DFT (PBEsol) predicts that a neutral Y-on-Bi antisite in Y4Bi3 (I-43d) (28-atom cell, Y-rich) has a formation energy E_f of 1.50 eV.
DFT (r2SCAN) gives the Ru_Li× defect in LiRuO3 (C2/m) (30-atom simulation cell, with respect to the elemental phases) a formation energy E_f of 2.11 eV.